Computed values

| Crystal | Space group | Case | Theory | Remark | Result | lab value |
|---|---|---|---|---|---|---|
| AlPt | R-3m | - | DFT (PBE) | - | mean density of states in a window of roughly ±0.2 eV centred on E_F 0.272 states/eV per atom; average v_F 9.654 10⁵ m/s | - |
| Hf3VS8 | P-3m1 | -2% biaxial strain in the (0001) plane | rVV10 | - | highest spin magnetic moment among all atomic sites 1.024 μ_B; strain energy 8.472 meV/atom; avg. in-plane stress (+ = tension) -3.311 GPa | - |
| CdSeMoO6 | - | sheet, +1.5% biaxial strain in its plane | r2SCAN meta-GGA | - | strain energy 2.198 meV/atom; mean normal membrane stress (tension positive) 1.907 N/m | - |
| monoclinic MoS₄Te₄W₃ | Pm, No. 6 | +2% uniaxial strain along [010] | r²SCAN+rVV10 | - | mean density of states in a window of roughly ±0.4 eV centred on E_F 0.271 states/eV per atom | - |
| ZrTiWSi6 | P2 | - | LAK | - | calculated band gap 0.0 eV | - |
| Ge3SnS2Te2 | P4/mmm | at 0.5 GPa | DFT (PBEsol) | - | volume 24 A^3/atom | - |
| TiPtSe2Te2 | P3m1 | +1.5% biaxial strain in the (0001) plane | DFT-LDA | doubtful: the average over energy may be far from the value at the Fermi level itself, and can even change the other way | mean density of states in a window of roughly ±0.4 eV centred on E_F 0.424 states/eV per atom | - |
| tetragonal O₆RuSnSr₂ | I4/m, No. 87 | - | DFT-LDA | - | volume 12 A^3/atom | - |
| tetragonal BaO₆Ru₂Sr | P4/mmm, No. 123 | -1.5% biaxial strain in the (001) plane | DFT (PBE) | - | unit-cell edge length a 3.950 Å; cell parameter along the c axis 8.086 Å; mass density 6.883 g/cm^3; mean NN distance 2.146 Å; shortest center-to-vertex distance in the O coordination polyhedron 1.976 Å; maximum distance from O to its first-shell neighbors 2.047 Å | - |
| tetragonal ordered CdSe₀.₅Te₀.₅ | P4̄m2, No. 115 | +3% biaxial strain in the (001) plane | Stillinger-Weber (force field) | - | min. optical phonon freq. at Γ (imag. as negative) 87.37 cm⁻¹ | - |
| Pb2TiSnO6 | P4/mmm | - | DFT (PBEsol) | - | volume 13 A^3/atom | - |
| rhombohedral Fe₂OSe | R3̄m, No. 166 | - | DFT-LDA | not the ground state | calculated band gap 0.0 eV | - |
| Mn2Fe3 | Fmmm | -3.6% biaxial strain in the (001) plane | DFT (PBEsol) | - | magnetic moment per atom 1.5 μB/atom | - |
| rhombohedral AuPd | R3̄m, No. 166 | +2.4% uniaxial strain along [1-100] | PET-OMAD-S (machine-learned potential) | - | strain energy 3.064 meV/atom; longitudinal stress in uniaxial tension (+) or compression (−) 2.590 GPa | - |
| monoclinic ordered CoS₀.₅Se₀.₅ | P2₁/m, No. 11 | - | DFT (PBE) | - | mean density of states in a window of roughly ±0.4 eV centred on E_F 0.900 states/eV per atom | - |
| MoSe2 | - | sheet, +1.5% biaxial strain in its plane | DFT (PBEsol) | - | reciprocal of the direction-averaged inverse hole effective mass 0.599 m₀; strain energy 5.753 meV/atom; mean normal membrane stress (tension positive) 2.041 N/m | - |
| MnFe2Ge | R-3m | -1.5% biaxial strain in the (0001) plane | SevenNet-0 (machine-learned potential) | - | strain energy 6.492 meV/atom; avg. in-plane stress (+ = tension) -6.140 GPa | - |
| monoclinic CGeLi₄O₆ | C2, No. 5 | at 8 GPa | r2SCAN meta-GGA | - | relative change in volume ΔV/V_0 -9.652 % | - |
| orthorhombic antimony selenide | Pnma, No. 62 | +1.5% uniaxial strain along [010] | PBEsol+D3(BJ) | - | calculated band gap 0.7 eV | unstrained Sb2Se3 (orthorhombic, Pnma): band gap 1.2 eV |
| tetragonal NdPd₂Si₂ | I4/mmm, No. 139 | - | r2SCAN meta-GGA | - | mean density of states in a window of roughly ±0.2 eV centred on E_F 0.638 states/eV per atom; spin polarization near E_F 8.33 %; highest spin magnetic moment among all atomic sites 2.784 μ_B | - |
| rhombohedral scandium aluminate | R32, No. 155 | - | rigid-ion Morse (force field) | - | bulk elastic modulus 237 GPa | ScAlO3 (orthorhombic perovskite, Pnma): bulk modulus 218 GPa (298 K) |
| wurtzite gallium arsenide | P6₃mc, No. 186 | +6.75% shear strain between [11-20] and [1-100] | HSE06@PBE | - | calculated band gap 0.9 eV | unstrained GaAs (F-43m): band gap 1.42 eV (298 K, direct) |
| tetragonal AlLa₂O₆V | P4/mmm, No. 123 | - | DFT (PBE) | - | formation energy per atom -3.1 eV/atom | - |
| β-Ag₈Se₆Sn | - | - | DFT (PBE) | - | unit-cell edge length a 8.099 Å; unit cell dimension b 7.929 Å; cell parameter along the c axis 11.23 Å; mass density 6.699 g/cm^3; mean NN distance 2.607 Å; shortest center-to-vertex distance in the Se coordination polyhedron 2.552 Å | a = 11.07 Å (β', 298 K, on the paper's own axes), density 7.072 g/cm³ (orthorhombic, calculated from lattice parameters, X-ray) |
| rhombohedral GeS₃Sn₄Te₂ | R3m, No. 160 | - | DFT (PBE) | - | formation energy per atom -0.3 eV/atom | - |
| trigonal C₄Si₃Ta | P3m1, No. 156 | - | PET-MAD-S 1.6 (machine-learned potential) | - | bulk elastic modulus 208 GPa | - |
| hexagonal MoN₂Ti | P6̄m2, No. 187 | - | DFT (PBE) | - | min. optical phonon freq. at Γ (imag. as negative) 167.5 cm⁻¹ | - |
| PbS | Fm-3m | on the lattice of PbSe | GW (G₀W₀@PBE) | - | calculated minimum vertical band gap 1.059 eV | unstrained PbS (rocksalt, Fm-3m): smallest direct gap 0.41 eV (300 K, direct) |
| monoclinic CdCu₂MgO₄ | Pm, No. 6 | - | PET-OMat-S (machine-learned potential) | - | min. optical phonon freq. at Γ (imag. as negative) 55.41 cm⁻¹ | - |
| hexagonal AuNiSn₂ | P6̄m2, No. 187 | -1.2% biaxial strain in the (0001) plane | MACE-MPA-0 (machine-learned potential) | - | volume 20 A^3/atom | - |
| trigonal Cd₂MgS₄Zn | P3m1, No. 156 | - | HSE06@PBE | - | calculated minimum vertical band gap 2.421 eV | - |
| rhombohedral BrKO₃ | R3m, No. 160 | -1% biaxial strain in the (0001) plane | GLLB-SC | - | reciprocal of the direction-averaged inverse hole effective mass 1.556 m₀ | - |